Calculated properties

According to PBEsol on HSE06 geometries, substitutional Au on the Zr site (Au_Zr) in m-ZrO2 (charge +2, spin 1/2, about C1 symmetry, nucleus: O with 1 Au at 2.07 Å and 3 Zr at 2.25 to 2.61 Å, 2.56 Å from the atom with the most spin) has an isotropic ¹⁷O hyperfine coupling a of -7.82 MHz, an axial ¹⁷O hyperfine coupling b (A∥ = a + 2b) of -11.6 MHz, a quadrupole coupling eQVzz/h of ¹⁷O of -7.56 MHz and a net spin on the atom (in its Voronoi cell) of 0.075 electrons.
At the hybrid DFT (HSE06) level, a Mo interstitial defect (Mo_i) in rhombohedral Bi2Se3 (R-3m, rhombohedral) (remark: this charge state isn't settled) shows a distance from the Mo atom to its nearest neighbour, Se (charge +3) of 2.64 Å.
At the PBE0-D3(BJ)/SMD//B3LYP-D4 level, the aqueous cleavage of the Si-Si bond of Si(OH)2-Si on an edge of a ten-atom silicon cage capped with H, as on a (100) face (a cluster model of silicon), by water (helped by H3PO4) (3 additional explicit water molecules, 1 M etchant, associative mechanism) (remark: this method missed its lab check) shows a Gibbs energy barrier at 25 °C (largest rise from the reactants or any minimum reached first) of 79.8 kJ/mol and a log10 of the Eyring rate per bond in s⁻¹ (25 °C, 1 mol/L of etchant) of -1.2.
At the rev-vdW-DF2 on r²SCAN+rVV10 geometries level, the reaction Ge-Ge + NH3 → Ge-NH2 + H-Ge of one molecule with one Ge-Ge bond in a-GeSe (selected typical bond: 2.47 Å, target Ge coordination: 2 Se and 2 Ge, leaving Ge coordination: 2 Se and 2 Ge, angles to the bond at the leaving atom: 91°, 102°, 151°) (remark: not checked against measurements; a learned potential made the glass) shows an energy of the molecule beside the bond before it reacts (relative to the free gas and the empty glass) of 0.00 eV.
According to DFT (r2SCAN), O hopping between interstitial positions in V2N (P-31m, trigonal) (at the highest saddle for 3D diffusion, O coordinated by 6 V, host N displaced off lattice sites) (remark: rough, from a coarse k-mesh) has a relaxation volume of 7.4 Å³.
At the optB86b-vdW level, AA-stacked bilayer 1T-MgBr2 (site letters run upward through the stack, cations lowercase and anions uppercase) (remark: not checked against measurements) shows a computed band gap of 4.61 eV.
At the DFT (r2SCAN) level, TiAl3 (I4/mmm, tetragonal) (Strukturbericht D0_22) shows a lattice constant a of 3.821 Å and a lattice constant c of 8.559 Å.
At the harmonic transition-state theory on r²SCAN+rVV10//rev-vdW-DF2 level, the dissociation of adsorbed MoOF4 into adsorbed MoF4 and O on CH3-precovered Mo(110) (7.1 CH3 per nm²) (periodic surface cell of 1.12 square nanometres) (remark: the same calculation in rev-vdW-DF2 missed its lab check on clean surfaces' barriers; the layer rearranges into a higher form than its reference, and a lower one may exist; any barrier to entering the layer is left out; may be too fast, as any rise to the separated fragments isn't counted) shows a log10 of the reaction probability per collision from the gas (300 °C, if the layer doesn't block it) of 0.0.
At the HSE06 (partly with r²SCAN force constants) + T-matrix and Boltzmann transport level, a B interstitial defect (B_i) in cubic AlP (charge state +1, free-carrier scattering neglected, defect concentration 1 × 10²⁰ cm⁻³) (remark: the same calculation in r2SCAN missed its lab check on dopants that give free carriers; the defect's scattering is probably a little low; from a small supercell, whose images affect the defect strongly) shows a mean phonon-defect scattering rate from the force-constant change alone (1 THz) of 0.28 ns⁻¹, a mean phonon-defect scattering rate from the force-constant change alone (1.5 THz) of 2.0 ns⁻¹, a mean phonon-defect scattering rate from the force-constant change alone (2 THz) of 12 ns⁻¹, a mean phonon-defect scattering rate from the force-constant change alone (3 THz) of 200 ns⁻¹, a mean phonon-defect scattering rate from the force-constant change alone (4 THz) of 92 ns⁻¹ and a mean phonon-defect scattering rate from the force-constant change alone (6 THz) of 71 ns⁻¹.
At the LAK on r²SCAN geometries level, an In atom (bonded to 5 O and 1 H; to 5 O without the defect; 2.08 Å from the defect) at interstitial H (charge -1; as H on metal; nearest metals In at 2.0 Å, In at 2.1 Å, In at 2.4 Å, In at 2.8 Å and In at 3.3 Å) in amorphous In2O3 (remark: such values missed their lab check, which had only other elements; a learned potential made the glass; usually not the lowest form at this charge) shows a quadrupole coupling C_Q of ¹¹⁵In of -145 MHz.
According to LAK on r²SCAN geometries, an O atom (neighbours Ga at 1.84 Å (which has 4 O), Ga at 1.93 Å (5 O), Zn at 2.12 Å (3 O), Zn at 2.23 Å (4 O); 2.57 Å from the defect) at interstitial H (charge -1; as H on metal; nearest metals Zn at 1.7 Å, Zn at 1.7 Å, Zn at 2.8 Å, Zn at 3.1 Å and Ga at 3.2 Å) in amorphous gallium zinc oxide with an atomic Ga:Zn ratio of 1:1 (remark: such values missed their lab check; a learned potential made the glass; usually not the lowest form at this charge) has a quadrupole coupling C_Q of ¹⁷O of 3.71 MHz and a field-gradient asymmetry η of 0.74.
According to transition-state theory on r²SCAN+rVV10, the reaction Si-O + HBr → Si-Br + H-O of one molecule with one Si-O bond in BPSG oxide with atomic ratios B/Si = 3/14 and P/Si = 2/14 (simulation cell Si28B6P4O75) (scission of a representative 1.63 Å bond, with 4 O around the attacked silicon and 2 Si subtending 141° at the leaving oxygen) (remark: not checked against measurements; the glass is a bond-switching model; may be several orders of magnitude too high; no tunnelling or back reaction) has a log10 of the rate constant in s⁻¹ (once the molecule is beside the bond, 25 °C) of -18.9 and a log10 of the rate per bond in s⁻¹ (in equilibrium with the gas at 1 bar, 25 °C) of -25.9.
According to r²SCAN+rVV10, the reaction Si-O + H2S → Si-SH + H-O of one molecule with one Si-O bond in amorphous SiO2 (OH/Si = 1/6, modeled as Si36O75H6) (post-reaction structure for a 1.59 Å scissile bond chosen as representative, where the attacked silicon had 4 O ligands and the leaving oxygen bound 2 Si at 172° to the bond) (remark: the glass is a bond-switching model; the attacked bond doesn't fully break) has a distance from the attacked Si to the leaving O of 1.93 Å, a distance from the attacked Si to the molecule's S of 2.20 Å, a distance from the molecule's S to the transferred H of 3.63 Å and a distance from the leaving O to the transferred H of 0.98 Å.
At the r²SCAN+rVV10 level, a near-interface hydrogen interstitial in a-SiO2/ML-MoS2 (0.4 Å into the monolayer MoS2 from interface 2, bonded to 1 O at charge +1, bonded to 1 S at charge -1, Fermi level at the VBM of monolayer MoS2, against H2 molecules) (remark: one site in one model; not checked against measurements) shows a formation energy (charge 0) of 1.53 eV.
At the r²SCAN with semicore states level, a Ga atom (bonded to 5 O at 1.85 to 2.04 Å) in amorphous indium gallium oxide with an atomic In:Ga ratio of 1:5 (sample 3, generated by quenching, no defect introduced) (remark: such values missed their lab check; a learned potential made the glass) shows a quadrupole coupling C_Q of ⁷¹Ga of 12.4 MHz.
According to HSE06 ΔSCF on r²SCAN+rVV10 geometries, an N atom (in a molecule with no bond to the surface; bonded to 2 C and Zr; one of 4 alike) of intact adsorbed Zr(NMe2)4 on α-cristobalite SiO2(101) surface with 2.4 OSi(CH3)3 and 2.4 OH groups per nm² (areal coverage of 0.61 per square nanometer) (remark: not checked against measurements; one of several forms of this termination) has a core-level N 1s binding-energy shift (relative to N bonded to 2 C and Zr in gaseous Zr(NMe2)4) of -0.81 eV.